Crystal, Symmetry, System, Functional, Result
NiAu2Zn, P4/mmm, -, DFT-r2SCAN, length of lattice vector a 3.959 Å; unit cell dimension c 3.741 Å
Cs4TeHI (100), I4mm, film 11.3 angstroms in thickness, HSEsol, ionization potential (IP) 3.1 eV
Cs5AuAs2 (11-20), R-3m, film 6.1 angstroms in thickness, DFT-HSE06, "calculated direct gap Eg,dir 0.325 eV"
Fe6AlGaB, P-6, -, MACE-MPA-0 (machine-learned potential), formation energy per atom -0.2 eV per atom
V5Sb4, I4/m, -, DFT-HSE06, density of states N(E) averaged over approximately EF ± 0.4 eV 0.466 states/eV per atom
Eu2RuH6, Fm-3m, "(110) surface, 5.2 Å film", EV93, workfunction 2.2 eV
Mn2Fe2Co (0001), R-3m, film 9.9 angstroms in thickness, MACE-MPA-0 (machine-learned potential), E_surf 2.7 J/m^2
Nb2Au, -, "(100) surface slab, ca. 8 Å thick, outermost niobium exchanged for tungsten", DFT-PBEsol, workfunction 4.4 eV
Pt4NiCuAl9, Cm, "V_{Pt}^{0} (site 1 of 4), 45 atoms/cell", AM05, density of states N(E) averaged over approximately EF ± 0.4 eV 0.441 states/eV per atom
Ag9Cu (110), P4/m, film 9.0 angstroms in thickness, DFT-HSE06, calculated electronic band gap 0.0 eV
In3NP2, Cm, "V_{In}^{0} (site 4 of 6), 36-atom supercell, elemental reference states", r2SCAN+rVV10, E_form 2.9 eV
MgNbPd6, P4/mmm, -, DFT-r2SCAN, length of lattice vector a 3.944 Å; unit cell dimension c 7.828 Å